Simulation summary

DFT (r2SCAN) predicts that the magnesium copper germanide Mg3Cu4Ge4 (Immm) has a copper electric field gradient (V_zz) of -1.61 ×10²¹ V/m², a η_Q(Cu) of 0.60, a magnitude of e²qQ/h at the Cu site of 8.54 MHz and a highest ν_NQR(Cu) of 4.52 MHz. DFT (r2SCAN) predicts that intermetallic WAl12 (Im-3) has a tungsten electric field gradient (V_zz) of 0.00 ×10²¹ V/m², an aluminum electric field gradient (V_zz) of -2.11 ×10²¹ V/m², a η_Q(Al) of 0.47, a magnitude of e²qQ/h at the Al site of 7.47 MHz and a highest ν_NQR(Al) of 2.15 MHz. DFT (r2SCAN) gives Mg3Al (Pm-3m) a magnesium electric field gradient (V_zz) of -0.01 ×10²¹ V/m² and an aluminum electric field gradient (V_zz) of 0.00 ×10²¹ V/m². DFT (r2SCAN) gives AgGeS2 (Pmn21) a silver electric field gradient (V_zz) of -6.23 ×10²¹ V/m², a η_Q(Ag) of 0.58, a germanium electric field gradient (V_zz) of -12.3 ×10²¹ V/m², a η_Q(Ge) of 0.20, a magnitude of e²qQ/h at the Ge site of 58.3 MHz and a highest ν_NQR(Ge) of 9.69 MHz.